Calculated properties

added Al atom in organosilicate glass (SiCOH), methyl-to-silicon ratio 2:3, total charge +1, sample mean over the set of cells | DD-PBE0 on r2SCAN geometries (remark: not checked against measurements; the glass is a bond-switching model; an electronic state is unsure; a lower path may be missing) | barrier to migrate 10 Å from its lowest site: 3.86 eV
K atom dissolved interstitially in amorphous Y2O3, total charge +1, sample mean over the set of cells | r2SCAN meta-GGA (remark: not checked against measurements; a learned potential made the glass) | barrier to migrate 10 Å from its lowest site: 3.45 eV
an extra Cs atom in amorphous SiO2, charge +1, mean over cells | HSE06 on r2SCAN geometries (remark: the same calculation in r2SCAN missed its lab check; a learned potential made the glass) | barrier to migrate 10 Å from its lowest site: 1.90 eV
an extra Na atom in organosilicate glass (SiCOH) with one methyl group to each Si, charge 0, mean over cells | PBEsol on r2SCAN geometries (remark: not checked against measurements; the glass is a bond-switching model; charge or spin leaves the guest in some cells) | barrier to migrate 10 Å from its lowest site: 0.51 eV
Li atom dissolved interstitially in amorphous SnO2, total charge +1, sample mean over the set of cells | PBEsol on r2SCAN geometries (remark: not checked against measurements; a learned potential made the glass; may be too low, as a lower state was found) | barrier to migrate 10 Å from its lowest site: 1.88 eV
a-SiOₓ, x = 1.5, with a single In interstitial, total charge +1, sample mean over the set of cells | PBEsol on r2SCAN geometries (remark: not checked against measurements; the glass is a bond-switching model) | barrier to migrate 10 Å from its lowest site: 1.21 eV
interstitial Ba in a-SiCN:H with 39 at.% H, total charge 0, sample mean over the set of cells | DD-PBE0 on r2SCAN geometries (remark: not checked against measurements; the glass is a bond-switching model) | barrier to migrate 10 Å from its lowest site: 2.49 eV
low-density a-SiO2 with one extra Na atom, total charge +1, sample mean over the set of cells | r2SCAN meta-GGA (remark: not checked against measurements; the glass is a bond-switching model) | barrier to migrate 10 Å from its lowest site: 0.44 eV